With r2SCAN+rVV10, we obtain for an unsupported 6-cation-layer (111) slab cleaved from ferroelectric o-ZrO2 (Pca21) (c-axis polarization, (1×2) surface cell, passivated with 2 OH⁻ at the positive polar face and 2 H⁺ at the negative polar face, 1 Si on Zr sites in a 92 Å² cell, dopants mid-film) (remark: not checked against measurements) a Si dopant formation energy with α-cristobalite as the source and m-ZrO2 as the sink of 2.073 eV per Si.